Calculated properties

Within DFT-LDA, ordered Cd0.5Hg0.5Te in P-6m2, no. 187 (under 2 GPa pressure) is found to have an average band velocity magnitude at EF of 4.347 10⁵ m/s.
Within r2SCAN meta-GGA, Nb2CuAl in Pmmm, no. 47 ((001)-plane biaxial strain: +1%) (remark: doubtful) is found to have an average band velocity magnitude at EF of 3.613 10⁵ m/s.